{"formula": "MnCoNi6", "sg": "P4/mmm, #123", "xc": "MACE-MPA-0 (machine-learned potential)", "C44 [GPa]": 127.8, "isotropic Poisson ratio (VRH)": 0.280, "longitudinal wave velocity of the polycrystalline aggregate [km/s]": 6.171, "isotropic aggregate V_S [km/s]": 3.411, "Debye temperature derived from elastic moduli [K]": 505.4}
{"formula": "L10 titanium aluminide", "xc": "EAM (force field)", "C44 [GPa]": 27.45, "isotropic Poisson ratio (VRH)": 0.355, "longitudinal wave velocity of the polycrystalline aggregate [km/s]": 5.289, "isotropic aggregate V_S [km/s]": 2.511, "Debye temperature derived from elastic moduli [K]": 324.6, "lab value": "TiAl (γ, P4/mmm): Poisson's ratio 0.238"}
{"formula": "Ga4AlP5", "sg": "I-4", "xc": "GFN1-xTB (tight binding)", "C44 [GPa]": 47.21, "isotropic Poisson ratio (VRH)": 0.272, "empirical Vickers hardness estimate [GPa]": 5.626, "longitudinal wave velocity of the polycrystalline aggregate [km/s]": 5.885, "isotropic aggregate V_S [km/s]": 3.293, "Debye temperature derived from elastic moduli [K]": 387.9}
{"formula": "ZnPbSTe", "sg": "R3m, #160", "xc": "PET-OMAD-S (machine-learned potential)", "C44 [GPa]": 17.66, "isotropic Poisson ratio (VRH)": 0.386, "longitudinal wave velocity of the polycrystalline aggregate [km/s]": 3.146, "isotropic aggregate V_S [km/s]": 1.355, "Debye temperature derived from elastic moduli [K]": 158.3}